{"formula": "SiO2 (amorphous, surface OH: 4.1 nm⁻²)", "case": "band of the bend of OH bonded to Si (the lower in wavenumber of 2 such; one mode per cell) at the reacting site after the step O-SiHCl2* + H2O → O-SiHCl(OH)* + HCl (earlier: SiHCl3 binds at O-H and loses Cl as HCl), 1.5 nm² supercell", "xc": "r2SCAN+rVV10", "remark": "not checked against measurements; one small patch, and a learned potential made the glass; the product may have lower forms", "surface-normal component of the infrared intensity per cell [km/mol]": 39}
{"formula": "bare monoclinic HfO2(-111)", "case": "band of the C-H stretch of CH3 bonded to N (mixed with the symmetric C-H stretch of CH3 bonded to Si; the 2nd highest in wavenumber of 3 such; one mode per cell) at the reacting site after the step SiMe3(NMe2) → SiMe3* + NMe2*, 1.3 nm² cell", "xc": "r2SCAN+rVV10", "remark": "not checked against measurements; the product may have lower forms", "surface-normal component of the infrared intensity per cell [km/mol]": 19}
{"formula": "(2×1) reconstruction of clean Si(001)", "case": "band of the twist of SiH2 bonded to Ge and Si (mixed with the rock of SiH3 bonded to Si; one mode per cell) at the reacting site after the step Si2H6(g) → Si2H5* + H* (at neighbouring atoms of two dimers in one row (bare Si and bare Ge)), 2.4 nm² supercell", "xc": "rev-vdW-DF2", "remark": "not checked against measurements; the product may have lower forms", "surface-normal component of the infrared intensity per cell [km/mol]": 5.3}
{"formula": "β-Si3N4(0001) with 6.0 NH2 and 6.0 NH per nm²", "case": "band of the rock of NH2 bonded to Hf and Si (mixed with the twist of NH2 bonded to Hf and Si; one mode per cell) at the reacting site before the step N-HfCl3* + NH3 → N-HfCl2(NH2)* + HCl (earlier: HfCl4 binds at N-H and loses Cl as HCl), 1.5 nm² cell", "xc": "r2SCAN+rVV10", "remark": "not checked against measurements; less sure, as it couples to atoms that were held", "surface-normal component of the infrared intensity per cell [km/mol]": 0.5}
{"formula": "(0001)-oriented α-Al2O3 with a hydroxylated surface (15.3 bridging OH sites/nm²)", "case": "band of the Al-O stretch of OH bonded to two Al (mixed with the bend of OH bonded to two Al; 2 modes per cell) at the reacting site after the step O-H* + O-MoF5* → (O)2MoF4* + HF (earlier: MoF6 binds at O-H and loses F as HF), 1.4 nm² supercell", "xc": "PBEsol", "remark": "not checked against measurements; the product may have lower forms; less sure, as it couples to atoms that were held", "surface-normal component of the infrared intensity per cell [km/mol]": 13}
{"formula": "(2×1)-reconstructed Si0.5Ge0.5(100) surface with each dimer atom capped by a single H", "case": "band of the skeletal bend at Mo bonded to Cl, two O and Si (mixed with the Mo-Cl stretch of Cl bonded to Mo; one mode per cell) at the reacting site after the step Si-H* + MoO2Cl2 → Si-MoO2Cl* + HCl, 1.2 nm² supercell", "xc": "r2SCAN+rVV10", "remark": "not checked against measurements; this method's intensities are noisy on Si and Ge, and weak ones by twofold or more; one random arrangement of the alloy; the product may have lower forms", "surface-normal component of the infrared intensity per cell [km/mol]": 0.1}